Computed values

## Cr₃Rh₄ [No. 139]
hybrid DFT (HSE06) results
remark: doubtful: it includes the strain energy of another functional's geometry
energy of formation: 0.47 eV/atom

## Ca₄N₂ClI [No. 166], (112̄0) slab, 7.4 Å film
DFT (r2SCAN) results
surface energy: 0.78 J/m2

## In₃Al₄AsSb₆ [No. 8]
hybrid DFT (HSE06) results
computed widest gap near the Fermi level: 0.437 eV
computed gap between filled and empty levels: 0.437 eV

## PtPdTe₂Se₂ [No. 14], (010) slab, 6.5 Å film
DFT-PBEsol results
remark: doubtful: this method may have relaxed the cell to another structure than the given one
ionization energy: 4.92 eV

## Cd₂Mn₃O₈ [No. 12], (110) slab, 5.0 Å film
DFT-PBEsol results
remark: not the ground state
surface energy: 1.08 J/m2

## MgZrNi₂ [No. 38], (010) slab, 10.1 Å film
DFT (r2SCAN) results
computed band gap: 0.00 eV

## Hf6AlInP2 [Amm2]
MS-B86bl results
density of states within about 0.4 eV of the Fermi level: 0.633 states/eV per atom

## HfCoAl2 [P4/mmm], Ta substituting for Hf, 1 in 8
hybrid DFT (HSE06) results
density of states within about 0.4 eV of the Fermi level: 0.370 states/eV per atom
spin polarisation near the Fermi level: -21.59 %
largest spin moment on one atom: 1.408 μB

## MoAl2 [Cmcm], neutral O interstitial, 36-atom cell
DFT (r2SCAN) results
largest shift of a host atom: 0.149 Å

## CuC₄N₂H₄Cl₂, substitutional zinc impurity at the copper site in a sheet, 1 in 4
r²SCAN+D3(BJ)-ATM results
net spin moment of the cell: 3 μB
largest spin moment on one atom: 0.618 μB

## Mg₂Cd₃S₃Te₂ [No. 8], neutral hydrogen at an interstitial site, 30-atom cell
DFT (r2SCAN) results
computed widest gap near the Fermi level: 0.936 eV
computed gap between filled and empty levels: 0.000 eV

## HfBi₂Sb [No. 36]
OFR2 results
computed band gap: 0.00 eV